According to PBEsol, a substitutional Fe impurity at the Mo site (Fe_Mo) (next to 6 Si and 6 Ti) in monoclinic ZrTi₃Mo₄Si₈ (zirconium titanium molybdenum silicide) (space group No. 5) (site fraction 1/8) has a density of electronic states g(E) within roughly 0.4 eV on either side of the Fermi level of 0.676 states/eV per atom. At the PBE level, a substitutional Ag impurity at the Ni site (Ag_Ni) (site 1 of 4) in monoclinic Ti₄Ni₄GeSi₃ (space group No. 6) (12.5% Ag substitution) (remark: doubtful: the average over energy may be far from the value at the Fermi level itself, and can even change the other way) shows a density of electronic states g(E) within roughly 0.4 eV on either side of the Fermi level of 0.542 states/eV per atom. At the r2SCAN level, Sn substituting for Ge in WGeSi (space group I4mm) (1 in 9) shows a density of electronic states g(E) within roughly 0.4 eV on either side of the Fermi level of 0.153 states/eV per atom. At the r2SCAN level, a neutral C interstitial in Ni3PtSi4 (space group Pm) (32-atom cell) shows a density of electronic states g(E) within roughly 0.4 eV on either side of the Fermi level of 0.289 states/eV per atom. At the PBEsol level, monoclinic TiNbVN₃ (titanium niobium vanadium nitride) (space group No. 5) shows a density of electronic states g(E) within roughly 0.4 eV on either side of the Fermi level of 0.564 states/eV per atom. At the PBEsol level, KCoNiIn9 (space group P-6m2) shows a density of electronic states g(E) within roughly 0.4 eV on either side of the Fermi level of 0.324 states/eV per atom and an enthalpy of mixing ΔH_mix from the P6/mmm end members KCo₂In₉ and KNi₂In₉ of 0.372 meV atom⁻¹. According to PBEsol, a substitutional Ni impurity at the Co site (Ni_Co) in beta-cobalt aluminide (25% Ni substitution) has a density of electronic states g(E) within roughly 0.4 eV on either side of the Fermi level of 0.532 states/eV per atom, a spin polarization ratio near the Fermi energy of 12.37 %, a net spin magnetisation per cell of 0.711 μ_B and a maximum site-projected spin moment of 0.232 μ_B. At the PBEsol level, hexagonal Zr₆NiTe₂ (zirconium nickel telluride) (space group No. 189) shows a density of electronic states g(E) within roughly 0.4 eV on either side of the Fermi level of 0.756 states/eV per atom.